{"formula": "AgMoO2F4", "sg": "P1", "xc": "r2SCAN+U", "formation energy [eV per atom]": -1.95}
{"formula": "InTaF6", "sg": "R-3", "xc": "r2SCAN+U", "magnetic moment [Bohr magnetons per atom]": 0.00}